Simulation summary

compound & space group & system & theory & remark & result \\
\hline
alpha-Al₂O₃ & R3̄c, No. 167 & F-for-O substitution neighboring a F-for-O substitution (FO–FO), charge +1, spin 1/2, about C2 symmetry, nucleus: O with 4 Al at 1.80 to 1.99 Å, 1.8 Å from the atom with the most spin, mean of 2 alike, the lower in isotropic coupling's size of 2 such & r2SCAN on HSE06 geometries & this charge is never the stable one; in a test radical the isotropic part was over 25% off the all-electron value & Fermi contact hyperfine coupling a_iso of ¹⁷O -8.69 MHz; ¹⁷O anisotropic HFCC A_aniso (A∥ = A_iso + 2A_aniso) -0.90 MHz \\
MgO & - & Nb-for-Mg substitution (NbMg), charge +1, spin 1, about D4h symmetry, nucleus: O with 6 Mg at 2.08 to 2.11 Å, 4.7 Å from the atom with the most spin, mean of 8 alike & r2SCAN on HSE06 geometries & in a test radical the isotropic part was over 25% off the all-electron value & Fermi contact hyperfine coupling a_iso of ¹⁷O -0.52 MHz; ¹⁷O anisotropic HFCC A_aniso (A∥ = A_iso + 2A_aniso) -0.16 MHz \\
m-HfO₂ & - & In-for-Hf substitution neighboring a N-for-O substitution (InHf–NO), charge +3, spin 1/2, on the O site with 3 Hf at a mean 2.08 Å, about C1 symmetry, nucleus: O with 1 N at 1.37 Å and 3 Hf at 2.24 to 2.38 Å, 1.37 Å from the atom with the most spin & PBEsol on HSE06 geometries & - & Fermi contact hyperfine coupling a_iso of ¹⁷O -5.89 MHz; ¹⁷O anisotropic HFCC A_aniso (A∥ = A_iso + 2A_aniso) -21.2 MHz; CQ(¹⁷O) -11.4 MHz; spin density integrated over the atom's Voronoi cell 0.119 electrons \\
α-quartz SiO2 & P3221 & Hf on Si's site next to S on O's site, charge +1, spin 1/2, about C1 symmetry, nucleus: O with 1 Si at 1.61 Å and 1 Hf at 1.89 Å, 2.9 Å from the atom with the most spin & HSE06 & - & Fermi contact hyperfine coupling a_iso of ¹⁷O -4.06 MHz; ¹⁷O anisotropic HFCC A_aniso (A∥ = A_iso + 2A_aniso) -2.92 MHz; CQ(¹⁷O) -2.91 MHz; η 0.20; spin density integrated over the atom's Voronoi cell 0.018 electrons; site-projected net spin of s character (PAW sphere) 0.001 electrons \\
hexagonal La₂O₃ & - & vanadium-for-La substitution, charge +1, spin 1/2, about Cs symmetry, nucleus: O with 1 V at 1.77 Å and 3 La at 2.61 to 2.72 Å, 1.77 Å from the atom with the most spin, mean of 2 alike & r2SCAN on HSE06 geometries & in a test radical the isotropic part was over 25% off the all-electron value & Fermi contact hyperfine coupling a_iso of ¹⁷O 4.64 MHz; ¹⁷O anisotropic HFCC A_aniso (A∥ = A_iso + 2A_aniso) -2.58 MHz \\
monoclinic ZrO2 & P21/c & Cl on O's site next to a vacancy of O, charge 0, spin 1/2, on the O site with 3 Zr at a mean 2.09 Å and the O site with 3 Zr at a mean 2.09 Å, about C1 symmetry, nucleus: O with 4 Zr at 2.14 to 2.27 Å, 3.78 Å from the atom with the most spin & DD-PBE0 on HSE06 geometries & - & Fermi contact hyperfine coupling a_iso of ¹⁷O -1.41 MHz; ¹⁷O anisotropic HFCC A_aniso (A∥ = A_iso + 2A_aniso) -2.46 MHz; CQ(¹⁷O) -0.54 MHz; spin density integrated over the atom's Voronoi cell 0.031 electrons \\
HfZrO₄ & Pc, No. 7 & Al-for-Zr substitution neighboring an O-site vacancy (AlZr–VO), polar orthorhombic phase, Hf and Zr in alternate (001) planes, charge 0, spin 1/2, on the O site with 2 Hf and 2 Zr at a mean 2.19 Å, about C1 symmetry, nucleus: O with 2 Hf at 2.14 to 2.23 Å and 2 Zr at 2.16 to 2.24 Å, 2.24 Å from the atom with the most spin & PBEsol on HSE06 geometries & - & Fermi contact hyperfine coupling a_iso of ¹⁷O -6.04 MHz; ¹⁷O anisotropic HFCC A_aniso (A∥ = A_iso + 2A_aniso) -3.05 MHz; CQ(¹⁷O) -1.19 MHz; spin density integrated over the atom's Voronoi cell 0.053 electrons \\
GaAs & - & Ga-on-As antisite neighboring an O-for-As substitution (GaAs–OAs), charge 0, spin 1/2, about C1 symmetry, nucleus: O with 3 Ga at 1.98 to 2.03 Å, part of the defect, 3.97 Å from the atom with the most spin & r2SCAN on HSE06 geometries & in a test radical the isotropic part was over 25% off the all-electron value & Fermi contact hyperfine coupling a_iso of ¹⁷O 2.45 MHz; ¹⁷O anisotropic HFCC A_aniso (A∥ = A_iso + 2A_aniso) 0.26 MHz \\
bixbyite In₂O₃ & - & Ge-for-In substitution neighboring a Zn-for-In substitution (GeIn–ZnIn), charge +1, spin 1/2, on the In site with 6 O at a mean 2.18 Å and the In site with 6 O at a mean 2.19 Å, about C1 symmetry, nucleus: O with 1 Zn at 2.04 Å and 3 In at 2.24 to 2.27 Å, 2.61 Å from the atom with the most spin & PBEsol on HSE06 geometries & a lower, rearranged state exists & Fermi contact hyperfine coupling a_iso of ¹⁷O -24.1 MHz; ¹⁷O anisotropic HFCC A_aniso (A∥ = A_iso + 2A_aniso) -33.2 MHz; CQ(¹⁷O) -3.85 MHz; spin density integrated over the atom's Voronoi cell 0.214 electrons \\
α-quartz GeO2 & P3121 & F on O's site next to a vacancy of Ge, charge 0, spin 1/2, about C1 symmetry, nucleus: O with 1 O at 1.45 Å and 1 Ge at 1.81 Å, part of the defect, 2.86 Å from the atom with the most spin & HSE06 & - & Fermi contact hyperfine coupling a_iso of ¹⁷O -6.68 MHz; ¹⁷O anisotropic HFCC A_aniso (A∥ = A_iso + 2A_aniso) -2.69 MHz; CQ(¹⁷O) -18.3 MHz; η 0.62; spin density integrated over the atom's Voronoi cell 0.014 electrons; site-projected net spin of s character (PAW sphere) 0.001 electrons \\
rutile TiO₂ & P4₂/mnm, No. 136 & Ga-for-Ti substitution neighboring an O-site vacancy (GaTi–VO), charge 0, spin 1/2, about C1 symmetry, nucleus: O with 3 Ti at 1.85 to 2.02 Å, 2.02 Å from the atom with the most spin & PBEsol on HSE06 geometries & the defect's images may have set the spin's place & Fermi contact hyperfine coupling a_iso of ¹⁷O 4.24 MHz; ¹⁷O anisotropic HFCC A_aniso (A∥ = A_iso + 2A_aniso) -2.03 MHz; CQ(¹⁷O) 0.92 MHz; spin density integrated over the atom's Voronoi cell 0.012 electrons \\
bixbyite Y₂O₃ & - & Zr-for-Y substitution neighboring a H interstitial defect (Zr_{Y}–Hᵢ), charge -1, spin 1/2, on the Y site with 6 O at a mean 2.28 Å, about C1 symmetry, nucleus: O with 1 Zr at 2.15 Å and 3 Y at 2.26 to 2.36 Å, 2.15 Å from the atom with the most spin & HSE06 & - & Fermi contact hyperfine coupling a_iso of ¹⁷O -7.70 MHz; ¹⁷O anisotropic HFCC A_aniso (A∥ = A_iso + 2A_aniso) -3.84 MHz; CQ(¹⁷O) -0.77 MHz; η 0.46; spin density integrated over the atom's Voronoi cell 0.060 electrons; site-projected net spin of s character (PAW sphere) 0.001 electrons \\
tetragonal SrTiO₃ & I4/mcm, No. 140 & Re-for-Ti substitution (ReTi), charge +2, spin 1/2, about C1 symmetry, nucleus: O with 1 Re at 1.84 Å, 1 Ti at 2.18 Å and 2 Sr at 2.75 Å, 1.84 Å from the atom with the most spin & PBEsol on HSE06 geometries & some of the distortion may be the host's own & Fermi contact hyperfine coupling a_iso of ¹⁷O 0.78 MHz; ¹⁷O anisotropic HFCC A_aniso (A∥ = A_iso + 2A_aniso) -1.18 MHz; CQ(¹⁷O) -0.48 MHz; spin density integrated over the atom's Voronoi cell -0.009 electrons \\
GaN & - & Li-for-Ga substitution neighboring an O-for-N substitution (LiGa–ON), charge 0, spin 1/2, about Cs symmetry, nucleus: O with 3 Ga at 1.95 to 1.97 Å and 1 Li at 2.01 Å, part of the defect, 3.49 Å from the atom with the most spin & PBEsol on HSE06 geometries & - & Fermi contact hyperfine coupling a_iso of ¹⁷O 0.37 MHz; ¹⁷O anisotropic HFCC A_aniso (A∥ = A_iso + 2A_aniso) -0.66 MHz; CQ(¹⁷O) 4.26 MHz; spin density integrated over the atom's Voronoi cell 0.003 electrons \\
monoclinic Ga₂O₃ & - & Be-for-Ga substitution neighboring a Si-for-Ga substitution (BeGa–SiGa), charge +1, spin 1/2, on the Ga site with 4 O at a mean 1.84 Å and the Ga site with 4 O at a mean 1.84 Å, about Cs symmetry, nucleus: O with 1 Be at 2.04 Å and 2 Ga at 2.06 Å, with the most spin & r2SCAN on HSE06 geometries & in a test radical the isotropic part was over 25% off the all-electron value & Fermi contact hyperfine coupling a_iso of ¹⁷O -102 MHz; ¹⁷O anisotropic HFCC A_aniso (A∥ = A_iso + 2A_aniso) -124 MHz \\
wurtzite ZnO & P63mc & Cu on Zn's site next to Mg on Zn's site, charge 0, spin 1/2, about C1 symmetry, nucleus: O with 3 Zn at 1.96 Å and 1 Cu at 2.04 Å, 2.04 Å from the atom with the most spin & PBEsol on HSE06 geometries & - & Fermi contact hyperfine coupling a_iso of ¹⁷O 2.18 MHz; ¹⁷O anisotropic HFCC A_aniso (A∥ = A_iso + 2A_aniso) -4.39 MHz; CQ(¹⁷O) 1.07 MHz; spin density integrated over the atom's Voronoi cell 0.028 electrons \\